Calculated properties

Compound	System	Method	Remark	Result
P42/mnm SnO2 containing 8.6×10²⁰ Ta atoms/cm³ in place of 3.12% of the Sn atoms	periodic charge-neutral doping, pristine r2SCAN lattice constants	r²SCAN	not checked against measurements	shift of the Fermi level relative to the conduction band edge due to spin-orbit coupling (rigid-band undoped host, same electron count) -0.001 eV
GaAs (F-43m) with 6.25% of the Ga atoms replaced by Si (1.4×10²¹ cm⁻³)	periodic charge-neutral doping, pristine r2SCAN lattice constants	r²SCAN	not checked against measurements	shift of the Fermi level relative to the conduction band edge due to spin-orbit coupling (rigid-band undoped host, same electron count) -0.001 eV
InAs (F-43m) with Sn on 3.12% of the In sites (5.6×10²⁰ cm⁻³)	periodic array of neutral dopants, at the undoped r2SCAN+rVV10 lattice	r²SCAN	not checked against measurements	shift of the Fermi level relative to the conduction band edge due to spin-orbit coupling (rigid-band undoped host, same electron count) -0.003 eV
4H-SiC (P63mc) doped with nitrogen to 3.0×10²¹ cm⁻³ (6.25% of the carbon sites)	periodic array of neutral dopants, site beside 4 Si (quasi-cubic), at the undoped r2SCAN lattice, site symmetry 3m	r²SCAN	not checked against measurements; another form is close in energy, and other methods may prefer it	shift of the Fermi level relative to the conduction band edge due to spin-orbit coupling (rigid-band undoped host, same electron count) 0.000 eV
3C-SiC (space group F-43m) doped with 1.8×10²¹ cm⁻³ As occupying 3.7% of the C sites	periodic charge-neutral doping, pristine r2SCAN lattice constants	r²SCAN	not checked against measurements	shift of the Fermi level relative to the conduction band edge due to spin-orbit coupling (rigid-band undoped host, same electron count) 0.000 eV
InP (F-43m) with Si on 6.25% of the P sites (1.2×10²¹ cm⁻³)	periodic array of neutral dopants, at the undoped r2SCAN+rVV10 lattice	r²SCAN	not checked against measurements	SOC-induced change in E_VBM − EF (undoped host, rigid-band approximation, same hole concentration) 0.029 eV
cadmium-doped GaAs (F-43m) with a dopant concentration of 8.1×10²⁰ atoms/cm³ (3.7% of the gallium replaced)	periodic charge-neutral doping, pristine r2SCAN lattice constants	r²SCAN	not checked against measurements	SOC-induced change in E_VBM − EF (undoped host, rigid-band approximation, same hole concentration) 0.097 eV
bulk Si (Fd-3m) containing Ga_Si defects at a site fraction of 1.56% (7.7×10²⁰ cm⁻³)	periodic charge-neutral doping, pristine r2SCAN lattice constants	r²SCAN	not checked against measurements	SOC-induced change in E_VBM − EF (undoped host, rigid-band approximation, same hole concentration) 0.015 eV